DFT results

At the r²SCAN level, amorphous Si0.62B0.38O0.962N0.565 (remark: a learned potential made the glass) shows a static dielectric constant of 5.10.
According to r2SCAN+rVV10, amorphous Hf0.42Al0.29Zr0.2La0.09O1.678N0.088 (remark: a learned potential made the glass) has a density of 6.817 g/cm³, a Young's modulus of 138 GPa, a mean coordination of the cations of 5.81, a mean bond length of 2.086 Å and a formation energy of -3.48 eV/atom.
According to r²SCAN, amorphous 57.1HfO2·25.4SiO2·5.8La2O3·11.6TiO2 (remark: a learned potential made the glass) has a static dielectric constant of 15.4.
According to r2SCAN+D3, amorphous Ge15Te16.1Se68.8 (remark: a learned potential made the glass) has a formation energy of -0.0357 eV/atom.
According to r2SCAN+rVV10, amorphous (SiO2)0.942(La2O3)0.058 (remark: a learned potential made the glass) has a density of 2.752 g/cm³, a Young's modulus of 67.8 GPa, a mean coordination of the cations of 4.20, a mean bond length of 1.749 Å and a formation energy of -3.05 eV/atom.
At the r2SCAN+D3 level, amorphous Ga5Ge6As27Te62 (remark: a learned potential made the glass) shows a formation energy of 0.0557 eV/atom.
According to r²SCAN, amorphous Al29Ti27Zr25Hf19 oxide (remark: a learned potential made the glass) has a static dielectric constant of 18.6.
According to r²SCAN, amorphous Fe62B19P19 (remark: a learned potential made the glass) has a density of 6.667 g/cm³, a mean coordination of 11.1, a mean bond length of 2.429 Å and a formation energy of -0.0896 eV/atom.